orthorhombic Pt₂Al in Pnma, #62, (210) surface, PtAl termination above Pt / r2SCAN / work function φ: 5.06 eV
trigonal Ag₅Pb₂O₆ in P3̄1m, #162, (101̄0) surface, Ag₃O₂ termination above Pb / r2SCAN / work function φ: 5.41 eV
tetragonal Ho₂CdGe₂ in P4/mbm, #127, (100) surface, Cd termination above Ge / r2SCAN / work function φ: 4.27 eV
tetragonal PrCo₂B₂C in I4/mmm, #139, (001) surface, PrC termination above B / r2SCAN / work function φ: 2.51 eV
hexagonal La₂YMg₆ in P6/mmm, #191, (0001) surface, a half-occupied layer of La₂Y termination above 6 Mg / r2SCAN / work function φ: 2.80 eV
tetragonal LaMgPdGe₂ in I4̄m2, #119, (103) surface, a half-occupied layer of Mg termination above Pd / r2SCAN / work function φ: 3.42 eV
Heusler Ni₂TiGa, (100) surface, a half-occupied layer of Ni termination above TiGa / r2SCAN / work function φ: 4.41 eV
La2RuRh3As4 in P-4m2, (001) surface, ending in half a plane of La over Rh / r2SCAN / work function φ: 2.00 eV